First-principles data

crystal  system  method  remark  double acceptor level (-/2-) above E<sub>v</sub> [eV]  pressure coefficient of the (-1/-2) transition level relative to the valence band maximum [meV/GPa]  pressure coefficient of the energy separation from the (-1/-2) level up to the CBM [meV/GPa]
Si  Ga<sub>Si</sub>-In<sub>Si</sub> complex, global-minimum configuration found for each charge state  HSE06  the pair may not be bound  1.10  -3  -15